DFT results

At the r²SCAN level, Ta2NbRu in Fm-3m shows a unit cell dimension a of 6.423 Å.
At the MACE-MPA-0 (machine-learned potential) level, Ba-site Lu in BaZnP2O7 in P-1, no. 2 (1 of 4 replaced) shows a substitutional energy of 0.40 eV.
According to MS1, Zr3N2 (zirconium nitride) in R-3c, no. 167 has a DOS near E_F (about ±0.4 eV) of 0.474 states/eV per atom.
At the r2SCAN+rVV10 level, a neutral Zn vacancy defect (site 2 of 7) in MgZn7S7Se in P3m1, no. 156 (supercell size: 48 atoms) (remark: doubtful: the moment doesn't fit the electron count, so bands are partly filled on this k-mesh) shows a net spin magnetization integrated over the cell of 0.934 μB and a maximum local spin moment of 0.197 μB.